With transition-state theory on r2SCAN+rVV10, we obtain for dicarbonyl(cyclopentadienyl)cobalt adsorbed on a full inhibitor layer of acetic acid (bound by AcOH + OH* → C2H3O2* + H2O; 3.4 per nm²), less one molecule per cell, on a-SiO2 with a surface OH coverage of 4.1 per nm² (1.45 nm² periodic slab model) (remark: not checked against measurements; one patch of a glass that a learned potential made; the slab has a lower form; with estimated vibrations) a Arrhenius activation energy of molecular desorption (250 °C) of 0.58 eV, a log10 of the prefactor of molecular desorption in s⁻¹ (250 °C) of 17.2, a log10 of the rate constant of molecular desorption in s⁻¹ (150 °C) of 10.3, a log10 of the rate constant of molecular desorption in s⁻¹ (250 °C) of 11.6 and a log10 of the rate constant of molecular desorption in s⁻¹ (350 °C) of 12.5.
Calculations on bis(hexafluoroacetylacetonato)copper adsorbed on a full inhibitor layer of aniline (bound by aniline → C6H6N* + ½ H2; 5.4 per nm²) on clean Cu(111) surface (1.48 nm² periodic slab model) with transition-state theory on rev-vdW-DF2//r2SCAN+rVV10 (remark: not checked against measurements; crowded by its periodic images; with estimated vibrations) yield a Arrhenius activation energy of molecular desorption (250 °C) of 0.88 eV, a log10 of the rate constant of molecular desorption in s⁻¹ (150 °C) of 8.3, a log10 of the rate constant of molecular desorption in s⁻¹ (250 °C) of 10.3 and a log10 of the rate constant of molecular desorption in s⁻¹ (350 °C) of 11.7.
With transition-state theory on rev-vdW-DF2//r2SCAN+rVV10, we obtain for tetrakis(dimethylamido)hafnium adsorbed on a full inhibitor layer of phenol (bound by phenol → C6H5O* + ½ H2; 2.5 per nm²) on bare Ru(0001) (1.57 nm² cell) (remark: not checked against measurements; with estimated vibrations) a Arrhenius activation energy of molecular desorption (250 °C) of 0.64 eV, a log10 of the rate constant of molecular desorption in s⁻¹ (150 °C) of 11.5 and a log10 of the rate constant of molecular desorption in s⁻¹ (250 °C) of 13.0.
With transition-state theory on rev-vdW-DF2//r2SCAN+rVV10, we obtain for MoO2Cl2 adsorbed on a full inhibitor layer of (dimethylamino)trimethylsilane (bound by SiMe3(NMe2) → SiC5H14N* + ½ H2; 1.9 per nm²), less one molecule per cell, on bare cubic TaN(100), distorted (1.54 nm² periodic slab model) (remark: not checked against measurements; a better pose may have been missed; its electronic state is in doubt; the ideal slab's distortion is peculiar to this cell; with estimated vibrations) a Arrhenius activation energy of molecular desorption (400 °C) of 4.76 eV, a log10 of the rate constant of molecular desorption in s⁻¹ (250 °C) of -26.1, a log10 of the rate constant of molecular desorption in s⁻¹ (400 °C) of -15.9 and a log10 of the rate constant of molecular desorption in s⁻¹ (550 °C) of -9.4.